First-principles data

TaW6Al (P4/mmm), neutral point defect Vac_Ta, relative to the pure elements, supercell of 32 atoms; HSE06 (remark: doubtful: it includes the strain energy of another functional's geometry); formation energy 4.4 eV
Pd5Al6 (C2/m), point defect Zn_Al (12-fold site), 1-in-30 replacement; LDA (remark: doubtful: it includes the strain energy of another functional's geometry); substitution energy 0.5 eV
Hf6TiC5N2 (Cm), neutral Hf vacancy (site 6 of 6), 42-atom cell; TM; density of states within about 0.4 eV of the Fermi level 0.176 states/eV per atom
Mg2Au3Ag3(100) surface (Immm), thickness t = 9.6 Å; HSE06; calculated band gap 0.0 eV